Computed values

According to r2SCAN+rVV10//rev-vdW-DF2, MoOCl2* on the Mo/N-terminated β-Mo2N(001) surface (remark: the same calculation in rev-vdW-DF2 missed its lab check on binding energies; some starts fell apart, so it may be short-lived) has a harmonic Gibbs free energy of adsorption at 10 Pa and 200 °C of -3.68 eV, a harmonic Gibbs free energy of adsorption at 10 Pa and 300 °C of -3.38 eV and a harmonic Gibbs free energy of adsorption at 10 Pa and 400 °C of -3.08 eV.